Simulation summary

At the GFN1-xTB (tight binding) level, SnSi11 (Cm) shows a lowest zone-center optical phonon frequency (negative if imaginary) of 38.93 cm^-1.
At the r2SCAN+D3(BJ)-ATM level, Cs3As (Fm-3m) (at 2 GPa) shows a lowest zone-center optical phonon frequency (negative if imaginary) of 68.17 cm^-1, a ⟨ε_∞⟩ of 7.262, a mean long-wavelength refractive index of 2.695 and a signed birefringence (n_ε − n_ω) of 0.000.
At the GFN1-xTB (tight binding) level, a sheet of WS2 (+1% biaxial strain in its plane) shows a lowest zone-center optical phonon frequency (negative if imaginary) of 304.7 cm^-1.
At the DFT-PBEsol level, Hf2N2S (P6_3/mmc) shows a lowest zone-center optical phonon frequency (negative if imaginary) of 53.46 cm^-1.
At the PET-OMat-S (machine-learned potential) level, a sheet of FeS shows a lowest zone-center optical phonon frequency (negative if imaginary) of 242.8 cm^-1.
According to PET-MAD-S 1.6 (machine-learned potential), WMoGeSi3 (Cm) has a lowest zone-center optical phonon frequency (negative if imaginary) of 157.9 cm^-1.
At the MACE-MPA-0+D3(BJ) (machine-learned potential) level, Mg2AsCl (P3m1) (-1.2% biaxial strain in the (0001) plane) shows a lowest zone-center optical phonon frequency (negative if imaginary) of 83.89 cm^-1.
At the PET-MAD-S 1.6 (machine-learned potential) level, ordered Ge0.25Si0.75 (P2/m) ((001) in-plane biaxial strain of +2.4%, no out-of-plane cell relaxation) shows a lowest zone-center optical phonon frequency (negative if imaginary) of 90.91 cm^-1.
At the rigid-ion Morse (force field) level, SnSiO4 (P21) (remark: doubtful: it relaxed to a cell whose proportions differ from the given one's by over 8%) shows a lowest zone-center optical phonon frequency (negative if imaginary) of 104.4 cm^-1.
According to DFT-PBE, In2GaAs3 (Imm2) has a lowest zone-center optical phonon frequency (negative if imaginary) of 50.47 cm^-1.
According to SevenNet-l3i5 (machine-learned potential), RuCo7 (P4/mmm) has a lowest zone-center optical phonon frequency (negative if imaginary) of 120.1 cm^-1.
At the PET-OMAD-S (machine-learned potential) level, SnO2 (tin(IV) oxide) (R32) shows a lowest zone-center optical phonon frequency (negative if imaginary) of -33.62 cm^-1.
According to DFT-PBEsol, w-aluminium nitride (uniaxially strained by +2% along [11-20]) has a lowest zone-center optical phonon frequency (negative if imaginary) of 232.9 cm^-1.
At the DFT (LDA) level, ordered Sn0.125Ge0.125Si0.75 (R3m) (under 1 GPa pressure) shows a lowest zone-center optical phonon frequency (negative if imaginary) of 86.10 cm^-1.
According to PET-OMAD-S (machine-learned potential), hexagonal close-packed palladium ((10-10) in-plane biaxial strain of +2%) has a lowest zone-center optical phonon frequency (negative if imaginary) of 64.56 cm^-1.
According to rev-vdW-DF2, WAl (Cmmm) has a lowest zone-center optical phonon frequency (negative if imaginary) of 27.70 cm^-1.
At the DFT-PBE level, ordered K0.5Na0.5Ta0.5Nb0.5O3 (Pmmm) shows a lowest zone-center optical phonon frequency (negative if imaginary) of -174.8 cm^-1.
At the DFT-PBEsol level, LiAgCl2 (R3m) shows a lowest zone-center optical phonon frequency (negative if imaginary) of 34.89 cm^-1, a ⟨ε_∞⟩ of 3.227, a mean long-wavelength refractive index of 1.796 and a signed birefringence (n_ε − n_ω) of 0.003.
According to EAM (force field), hexagonal close-packed titanium ((0001) in-plane biaxial strain of -1.6%) has a lowest zone-center optical phonon frequency (negative if imaginary) of 114.2 cm^-1.
At the DFT-PBEsol level, ordered InAs0.5Sb0.5 (P3m1) shows a lowest zone-center optical phonon frequency (negative if imaginary) of 32.38 cm^-1.
According to DFT-PBEsol, InGa2AlO6 (R3) has a lowest zone-center optical phonon frequency (negative if imaginary) of 149.7 cm^-1, a ⟨ε_∞⟩ of 4.257, a mean long-wavelength refractive index of 2.063 and a signed birefringence (n_ε − n_ω) of -0.027.
At the DFT-PBE level, a 2D sheet of AuAlSe2 (+1.5% in-plane biaxial strain) shows a lowest zone-center optical phonon frequency (negative if imaginary) of -61.59 cm^-1.
According to r2SCAN+rVV10, ordered In0.75Ga0.25Te0.5Se0.5 (P3m1) (uniaxially strained by -1.5% along [1-100]) has a lowest zone-center optical phonon frequency (negative if imaginary) of 16.29 cm^-1.
When BaTiO3 (Amm2) is measured, the refractive index is 2.395 (orthorhombic, at 589 nm, least principal value). When BaTiO3 (P4mm) is measured, the electronic permittivity is 5.4. According to DFT-PBEsol, orthorhombic barium titanium oxide has a lowest zone-center optical phonon frequency (negative if imaginary) of -78.90 cm^-1, a ⟨ε_∞⟩ of 6.028 and a mean long-wavelength refractive index of 2.455.